First-principles data

[r2SCAN+D3(BJ)] C4H2N4S4 in C2/c, pressurized to 6 GPa (remark: doubtful: two programs disagree under rVV10): m_e* = 2.24 m₀
[HSEsol] AuAlSe2 in I-42d, on the lattice of AgAlSe2: m_e* = 0.10 m₀